Formula	Symmetry	Case	Theory	Remark	Ionization potential [eV]	experiment
(010)-oriented Ti₂N₂O surface	Cmc2₁, No. 36	9.0 Å thick film	PBEsol	-	4.72	-
ScAlN2	P4/mmm	(110) surface, 19.3 Å film	r2SCAN	-	3.74	-
(112̄0)-oriented ordered Ga₀.₅In₀.₅Sb surface	P3m1, No. 156	6.8 Å thick film	PBE	-	4.89	-
(100)-oriented RbTlO surface	P4/nmm, No. 129	12.7 Å thick film	HSE06@PBE	-	3.93	-
(112̄0)-oriented MgGeO₃ ilmenite surface	-	9.8 Å thick film	HSE06@PBE	-	8.30	-
(112̄0)-oriented ordered Cd₀.₅Hg₀.₅S₀.₅Se₀.₅ surface	R3m, No. 160	4.2 Å thick film	HSE06	-	6.15	-
WMoSeTe3	Pm	sheet, 3 layers	r2SCAN+rVV10	doubtful	5.20	-
(112̄0)-oriented ordered InP₀.₅As₀.₅ surface	R3m, No. 160	10.6 Å thick film	PBEsol	-	5.02	-
BaSrCl4	P4/mmm	(101) surface, 16.3 Å film	r2SCAN	-	7.44	-
Hf2S3Se	Cm	sheet, 2 layers	PBE+D3(BJ)	-	5.96	-
HfTiO4	C2	(100) surface, 9.7 Å film	HSE06	-	8.72	-
(0001)-oriented t-Te surface	-	6.0 Å thick film	PBEsol+D3	-	5.65	Te (P3121): ionisation energy 4.9 eV (photoemission threshold)
ordered AlSe₀.₅S₀.₅	R3m, No. 160	2D form, 1L nanosheet	PBE+D3(BJ)	-	6.06	-
Bi₂SeS₂	Pm, No. 6	2D form, 2 layers thick	PBEsol+D3(BJ)	doubtful	5.99	-
(112̄0)-oriented ordered Cd₀.₅Hg₀.₅Te surface	R3m, No. 160	4.6 Å thick film	WC	-	5.11	-
(112̄0)-oriented ordered Ga₀.₇₅Al₀.₂₅N surface	P3m1, No. 156	6.4 Å thick film	PBE	-	5.86	-
Bi₄Sb₂Te₉	-	2D form	r2SCAN	-	5.34	-
(010)-oriented CuInSeS surface	Cc, No. 9	11.9 Å thick film	PBEsol	-	5.06	-
(110)-oriented Cs₂YAgF₆ surface	Fm3̄m, No. 225	13.3 Å thick film	rev-vdW-DF2	-	5.89	-
LiNO2	Imm2	(110) surface, 13.9 Å film	revTPSS	-	6.32	-
(112̄0)-oriented KTiPBr surface	R3m, No. 160	7.5 Å thick film	PBEsol	doubtful: the cells may differ in a second way, such as a distortion that only some of them made, so their differences needn't come from the stated change	2.53	-
(0001)-oriented quartz-type GeO₂ surface	-	9.4 Å thick film	LDA	-	8.39	-
(100)-oriented ordered Sn₀.₂₅Si₀.₇₅ surface	P2/m, No. 10	H-passivated thin film, t = 22.8 Å	SCAN	-	4.44	-
GeSe₂	P3̄m1, No. 164	2D form, 1L nanosheet	RPBE+D3	-	5.24	-
(101̄0)-oriented Sc₂InN₃ surface	P3̄m1, No. 164	11.2 Å thick film	PBEsol	-	3.74	-
(112̄0)-oriented MgIn₂TiN₄ surface	P6̄m2, No. 187	7.0 Å thick film	PBE	-	4.65	-
(001)-oriented TiGe₂O₆ surface	C2, No. 5	5.9 Å thick film	HSE06	-	8.95	-
(112̄0)-oriented AlBN₂ surface	P3m1, No. 156	5.7 Å thick film	vdW-DF	-	5.18	-
SiO₂	-	thin film exposing the (001) face, roughly 8 Å in thickness, outermost Si sites occupied by Hf	PBE	-	2.52	-
(100)-oriented BaPbSn₂O₆ surface	I4̄2m, No. 121	11.7 Å thick film	PBE	-	5.77	-
GaTe	R3m	sheet, 2 layers	PBE+D3(BJ)	doubtful	4.89	GaTe (C2/m): ionisation energy 4.95 eV
(112̄0)-oriented Ca₂NI surface	R3̄m, No. 166	7.5 Å thick film	LDA	-	3.63	-